Simulation summary

r2SCAN run on Rh₂Ca₃Sb₃ (#63) finished: formation energy = -0.95 eV/atom
r2SCAN+rVV10 run on Y5SnTe5 (C2/m) finished: formation energy = -1.56 eV/atom
r2SCAN run on Al₇₂La₂₃Ba (#187), spin polarization neglected finished: formation energy = -0.47 eV/atom
r2SCAN run on RuV₂₀Si₄C₇ (#8), spin polarization neglected finished: formation energy = -0.49 eV/atom
HSE06 run on BeCu₂GeTe₄ (#82) finished: formation energy = -0.28 eV/atom
r2SCAN run on MnIr7 (Fm-3m) finished: formation energy = -0.14 eV/atom
r2SCAN+U run on V₈LuGd₇F₄₈ (#225) finished: formation energy = -3.74 eV/atom
r2SCAN run on Ti₃HfN₄ (#65) finished: formation energy = -1.90 eV/atom
r2SCAN run on RbCu2TaSe4 (Ama2) finished: formation energy = -0.88 eV/atom
r2SCAN run on Heusler Pd2MnAl (Fm-3m) finished: formation energy = -0.72 eV/atom
r2SCAN run on Bi₂SrK (#123) finished: formation energy = -0.72 eV/atom
r2SCAN run on CdMgS₂ (#115) finished: formation energy = -1.23 eV/atom
r2SCAN run on InFe₃Ge₂ (#191) finished: formation energy = 0.01 eV/atom
r2SCAN run on Pt₂CoFe (#123) finished: formation energy = -0.24 eV/atom
r2SCAN run on Mn₂Er₂O₇ (#227) finished: formation energy = -3.00 eV/atom
r2SCAN run on YZr5N6 (C2/m) finished: formation energy = -1.94 eV/atom
r2SCAN run on La2PdO4 (Cmce) finished: formation energy = -2.85 eV/atom
r2SCAN run on Hf₂LaF₁₁ (#72) finished: formation energy = -4.19 eV/atom
r2SCAN run on Be₃Pd₂Ir (#123) finished: formation energy = -0.64 eV/atom
r2SCAN run on V₃TaC (#62) finished: formation energy = -0.37 eV/atom
r2SCAN run on Rh₃Er₂Ge (#166) finished: formation energy = -0.99 eV/atom
r2SCAN+rVV10 run on orthorhombic bismuth metasilicate (#36) finished: formation energy = -2.05 eV/atom
r2SCAN run on CuLuSrSe₃ (#63) finished: formation energy = -1.75 eV/atom
r2SCAN run on D019 Ti3Sn (P63/mmc), no spin finished: formation energy = -0.32 eV/atom